DFT results

We ran revPBE+D3(BJ) on WZ aluminium arsenide ((0001)-plane biaxial strain: +2%) and found that its frequency of the lowest Γ-point optical mode (negative values denote imaginary frequencies) is 68.52 cm⁻¹. We ran MACE-MPA-0 (machine-learned potential) on RbMoIn2F6 (space group Fm-3m) and found that its frequency of the lowest Γ-point optical mode (negative values denote imaginary frequencies) is -108.5 cm⁻¹.